First-principles data

According to r²SCAN, hexagonal Mn-Os compound MnOs3 [No. 194] has a magnetic moment of 0.28 μB/atom.
At the r²SCAN level, Sc12Ni5Bi [Immm] (remark: the magnetic order is undecided) shows a magnetic moment of 0.09 μB/atom.